First-principles data

Calculations on the reaction Mo(N(CH3)2)4* + H* → Mo(N(CH3)2)3* + HN(CH3)2* on Mo(110) with harmonic transition-state theory on optB88-vdW//rev-vdW-DF2 (remark: the same calculation in rev-vdW-DF2 missed its lab check on barriers) yield a log10(k$_{f}$/s⁻¹) at 200 °C, per site at unit coverages of -2.0, a log10(k$_{f}$/s⁻¹) at 300 °C, per site at unit coverages of 0.7, a log10(k$_{f}$/s⁻¹) at 400 °C, per site at unit coverages of 2.5 and a log10 of the reverse reaction rate per site in s⁻¹ at unit coverages and 300 °C of -7.0.
Calculations on SiHOC(CH$_{3}$)(CHC(CH$_{3}$)(O))(a) → SiOC(CH$_{3}$)(CHC(CH$_{3}$)(O))(a) + H(a) on rhodium(111) with harmonic transition-state theory on r2SCAN+rVV10//rev-vdW-DF2 (remark: the same calculation in rev-vdW-DF2 missed its lab check on barriers; the slab's lower magnetic state isn't used) yield a log10(k$_{1}$/s⁻¹), forward step, T = 200 °C of 12.0, a log10(k$_{1}$/s⁻¹), forward step, T = 300 °C of 12.2, a log10(k$_{1}$/s⁻¹), forward step, T = 400 °C of 12.4 and a log10 of the reverse reaction rate per site in s⁻¹ at unit coverages and 300 °C of 10.5.
With harmonic transition-state theory on optB88-vdW//rev-vdW-DF2, we obtain for the reaction C2H4* + O* → CH2CH* + OH* on Ru(10-15) (remark: the same calculation in rev-vdW-DF2 missed its lab check on barriers) a log10(k$_{f}$/s⁻¹) at 200 °C, per site at unit coverages of -4.0, a log10(k$_{f}$/s⁻¹) at 300 °C, per site at unit coverages of -1.0, a log10(k$_{f}$/s⁻¹) at 400 °C, per site at unit coverages of 1.1 and a log10 of the reverse reaction rate per site in s⁻¹ at unit coverages and 300 °C of 2.5.
With harmonic transition-state theory on rev-vdW-DF2, we obtain for the reaction Ir(EtCp)(cod)* → Ir(cyclo[CCH2CH2CHCHCH2CH2CH])(EtCp)* + H* on Ir(111) precovered with 0.6 (EtCp) per nm² (1.61 nm² cell, cod: 1,5-cyclooctadiene) (remark: this method missed its lab check on clean surfaces' barriers; may be too fast, as any rise to the separated fragments isn't counted) a log10(k$_{1}$/s⁻¹), forward step, T = 200 °C of 8.3, a log10(k$_{1}$/s⁻¹), forward step, T = 300 °C of 9.1 and a log10(k$_{1}$/s⁻¹), forward step, T = 400 °C of 9.7.